DFT results

Q: What does LAK on r²SCAN geometries give for an O atom (bonded to 1 In and 2 Ga; 3.93 Å from the defect) at an O vacancy with one H 6.0 Å away (charge -1; as H on metal; the missing O was bonded to 1 In and 2 Ga; the metals nearest to the vacant site are In at 2.0 Å, Zn at 2.3 Å, Ga at 2.5 Å, Ga at 3.0 Å and In at 3.1 Å) in In-Ga-Zn oxide (amorphous, 2:3:1 metal atomic ratio) (remark: such values missed their lab check; a learned potential made the glass; it may ionize in a larger cell; metals trap two of the electrons, and in HSE06 such forms are almost never as stable as charge +1)?
A: The C_Q(¹⁷O) is 5.01 MHz.

Q: What does r2SCAN meta-GGA give for interstitial Si in Ta2AlC [P63/mmc]?
A: The Si site moment, m(Si) is 0 μB, the defect relaxation volume is 9.4 Å³, the d_min(Si-Al) is 2.33 Å and the d_min(Si-Ta) is 2.76 Å.

Q: What does PBEsol ΔSCF on r²SCAN+rVV10 geometries give for a C atom (in C5H5Mg; bonded to H, 2 C and Mg; one of 5 alike) of the adsorbed product of the step O-H* + MgCp2 → O-Mg(C5H5)* + CpH on hydroxylated cubic bixbyite In2O3(111) (3.4 bridging OH/nm²) (0.56 nm⁻² coverage) (remark: its lab check passed, but had no case like this; the product may have lower forms)?
A: The binding energy Eb of the carbon 1s level with respect to the vacuum level of the surface without adsorbates (calibrated to one measured line) is 288.61 eV.

Task: estimate the optB86b-vdW on r²SCAN geometries result for Li migration by the interstitial mechanism in NbSi2 [P6222] (remark: not checked against measurements).
Answer: diffusion barrier along [100] 1.12 eV, migration barrier in all three dimensions 1.39 eV and formation energy of the highest transition state for Li migration, referenced to bulk Li 3.42 eV

Q: What does r2SCAN meta-GGA give for an ordered alloy formed by replacing 1 out of every 16 Ru atoms with Co in Ru [P63/mmc] (cell formula Ru15Co, SG P-6m2, charge 0, tensile axis [0001], other σij = 0)?
A: The [2-1-10] lateral strain at a longitudinal tensile strain of 1% is -0.2 %, the [2-1-10] lateral strain at a longitudinal tensile strain of 2.5% is -0.5 %, the [2-1-10] lateral strain at a longitudinal tensile strain of 5% is -0.9 %, the [2-1-10] lateral strain at a longitudinal tensile strain of 7.5% is -1.3 %, the [2-1-10] lateral strain at a longitudinal tensile strain of 8.8% is -1.5 % and the [2-1-10] lateral strain at a longitudinal tensile strain of 9.3% is -1.6 %.

Task: estimate the r²SCAN+rVV10 result for GaN in the flat-layer P6_3/mmc-type hexagonal structure (planarity imposed), with Zn on 16.7% and Zr on 16.7% of cation sites (0% biaxial strain relative to the wurtzite phase's (0001) plane, one Ga32Zn8Zr8N48 SQS cell).
Answer: average Bader charge per Ga atom 1.68 e, average Bader charge per Zn atom 1.11 e, average Bader charge per Zr atom 2.31 e and average Bader charge per N atom -1.69 e

Task: estimate the RPBE//rev-vdW-DF2 result for SiH2I2* → SiHI2* + H* on Co-precovered Co/Si-terminated CoSi(100) (20.5 Co/nm²) (supercell area of 1.17 nm²) (remark: an adsorbed state may be short-lived; the saddle is mainly another motion than the bond's breaking; further bonds break past the saddle).
Answer: reverse activation energy relative to the separately adsorbed products 1.87 eV

Q: What does r2SCAN meta-GGA give for the point defect Sn_{Se} in Zn4SeS3 [P-43m] (alloy with ordered site occupancies)?
A: The QTAIM charge of the Sn atom with the defect in the +4 charge state is 1.06 e, the QTAIM charge of the Sn atom with the defect in the +1 charge state is 0.06 e, the QTAIM charge of the Sn atom with the defect in the 0 charge state is -0.13 e, the QTAIM charge of the Sn atom with the defect in the -1 charge state is -0.27 e and the QTAIM charge of the Sn atom with the defect in the -2 charge state is -0.35 e.

Task: estimate the r2SCAN meta-GGA result for an In atom (bonded to 5 O and 1 H; to 6 O without the defect; 2.01 Å from the defect) at an O vacancy holding one H (charge +1; as H on metal; the missing O was bonded to 3 In and 1 Zn; nearest metals In at 2.1 Å, In at 2.2 Å, Zn at 2.6 Å, In at 2.7 Å and Zn at 2.9 Å) in amorphous In-Ga-Zn oxide (In:Ga:Zn = 3:1:1) (remark: such values missed their lab check, which had only other elements; a learned potential made the glass).
Answer: nuclear quadrupole interaction constant C_Q(¹¹⁵In) -112 MHz and asymmetry parameter of the nuclear quadrupole interaction 0.53

Q: What does TASK give for interstitial N near the interface of amorphous Al2O3 on amorphous InGaZnO4 (1.1 Å into the amorphous InGaZnO4 from interface 1, bonded to 1 Ga + 2 O at charge +3, bonded to 1 Al + 1 Ga + 1 O + 1 Zn at charge -1) (remark: one site in one model; a metastable level in HSE06; the glass itself may hold the carrier; not converged with the cell's size; the same calculation in HSE06 missed its lab check)?
A: The +3/+2 trap level above the valence band edge of amorphous InGaZnO4 is 0.62 eV.

Task: estimate the HSE06-D3(BJ)//r²SCAN+rVV10 with a ωB97M-V cluster correction result for the etch step (*Ge)2(*GeH)Si(OH) + H2O(g) → (*Ge)2Si(OH)2 + *GeH2 (H2O breaking the Si-Ge dimer bond) on slab of Si0.5Ge0.5(100) with OH and H bonded to the Si and Ge atoms of each dimer, respectively, on alternating sides of the row (at the Si atom initially bonded to one O (1.66 Å) and three Ge (2.39, 2.39, 2.46 Å), 2.46 Å bond cleaved, 1.22 nm² surface cell) (remark: r2SCAN+rVV10 missed its lab check on barriers; one random arrangement of the alloy).
Answer: forward barrier from the adsorbed state 1.33 eV, E(TS) − E(separated reactants) 0.78 eV and reverse activation barrier 1.79 eV

Task: estimate the HSE06 ΔSCF result for a Si atom (bonded to 3 O at 1.60 to 1.63 Å and 1 N at 1.74 Å; bonded to the added N; 3.3 Å into the amorphous SiO2 from the interface) at an O vacancy with added N (charge +1; 1.6 Å into the amorphous SiO2 from the interface) in a stack of a-SiO2/a-InGaZnO4 stack (model 2) (remark: atoms' shifts narrowly missed their lab check; one small model of the interface; the frozen core made Si's shifts 12% too large in test molecules).
Answer: EB − ⟨EB⟩ for Si 2p (average taken inside the amorphous SiO2 without the defect) -0.01 eV

Task: estimate the RPBE + harmonic transition-state theory on rescaled r²SCAN geometries and vibrations result for an additional S atom in a-MoN (averaged over structural models, excluding tunneling) (remark: not checked against measurements; a most stable site has a host atom moved to another place, and a lower one may have been missed; an unconverged hop may be higher; leaves out a cell with no converged saddle; for H in metallic glasses such barriers are mostly above the measured ones; a learned potential made the glass; may be off by several orders of magnitude).
Answer: decimal logarithm of diffusivity D in m²·s⁻¹ at T = 25 °C -63.1, decimal logarithm of diffusivity D in m²·s⁻¹ at T = 100 °C -51.9 and decimal logarithm of diffusivity D in m²·s⁻¹ at T = 400 °C -32.0

Task: estimate the RPBE on r²SCAN geometries result for Ga interstitial in a-TiB2 (atom relaxed after insertion at the largest voids, unweighted mean over sites) (remark: the same calculation in r2SCAN missed its lab check; a learned potential made the glass; other atoms move most in some hops; the glass settled further at some sites; single hops understate the barrier to diffusion).
Answer: lowest single-hop migration barrier 1.52 eV

Q: What does LAK on r²SCAN geometries give for an O atom (bonded to 1 In and 2 Zn; 2.73 Å from the defect) at interstitial H (charge -1; as H on metal; nearest metals Zn at 1.6 Å, Zn at 1.7 Å, Zn at 2.7 Å, In at 2.9 Å and Zn at 3.2 Å) in non-crystalline In-Zn oxide of metal composition In:Zn = 1:3 (remark: such values missed their lab check; a learned potential made the glass; usually not the lowest form at this charge; includes a lasting rearrangement of the glass)?
A: The C_Q(¹⁷O) is -3.13 MHz.

Task: estimate the PBE0-D3(BJ) on r²SCAN+rVV10 geometries result for the reaction Hf-O + NH3 → Hf-NH2 + H-O of one molecule with one Hf-O bond in amorphous HfAl2O5 (at one 3.89 Å bond picked for a low transition state, with the attacked Hf bonded to 6 O, and the leaving O to 1 Al and 2 Hf at angles of 64°, 67° and 134° to the bond) (remark: a learned potential made the glass; the attacked bond doesn't fully break; a higher saddle may lie on the way).
Answer: calculated electronic gap of the cell at k = 0 in the transition state (TS) 6.50 eV